First-principles data

With rev-vdW-DF2, we obtain for F adsorbed on Cu(110) (most favorable site, 1.8 F atoms nm⁻²) (remark: has an imaginary mode, so a lower structure may lie near) an imaginary vibrational frequency of F in the fixed host (lowest of three modes) of 88 cm⁻¹, an intermediate frequency among the three frozen-host vibrational modes of the fluorine atom of 253 cm^-1 and a frozen-host frequency of the hardest of the three vibrational modes of the fluorine atom of 360 cm^-1.